DFT results

silylated SiO₂ (α-cristobalite, (101) face) with 2.4 –OSi(CH₃)₃ and 2.4 residual OH per nm², C atom (in C4H8O; bonded to 3 H and C) of reacted butanal (turned into C5H11O (with CH3 from the slab, on Si)), adsorbate coverage of 0.61 per nm²; PBEsol ΔSCF on r2SCAN+rVV10 geometries (remark: its lab check passed, but had no case like this; one of several forms of this termination; other products may be lower); C 1s core-electron binding energy (CEBE) from the adsorbate-free substrate's vacuum level on a scale anchored to one measured line 289.84 eV
pristine C54 TiSi₂(001), C atom (in C4F3; bonded to F and C, and to Si and Ti of the surface) of reacted hexafluorobutadiene (split into C4F3 (on Si and Ti) and 3 × F (on Ti)), adsorbate coverage of 0.64 per nm²; PBEsol ΔSCF on r2SCAN+rVV10 geometries (remark: its lab check passed, but had no case like this; the thin slab distorts; the surface is metastable, as it has a lower form; other products may be lower); C 1s core-electron binding energy (CEBE) from EF on a scale anchored to one measured line 285.40 eV
hydroxylated monoclinic HfO2(-111), with 2.3 terminal OH and 2.3 bridging OH per nm², C atom (in C5H9O2; bonded to 3 H and C; one of 3 alike) of reacted tBuCOOH (split into C5H9O2 (on Hf) and H (on O)), coverage 0.76 per nm²; HSE06 ΔSCF on r2SCAN+rVV10 geometries (remark: its lab check passed, but had no case like this; other products may be lower); C 1s core-electron binding energy (CEBE) from the adsorbate-free substrate's vacuum level on a scale anchored to one measured line 290.07 eV
bare Ir(111) surface, C atom (bonded to 3 H and N; one of 6 alike) of intact adsorbed ZrCp(NMe2)3, adsorbate coverage of 0.98 per nm²; r2SCAN ΔSCF on r2SCAN+rVV10 geometries (remark: its lab check passed, but had no case like this; at best metastable, as a reacted form is lower); C 1s core-electron binding energy (CEBE) from EF on a scale anchored to one measured line 285.27 eV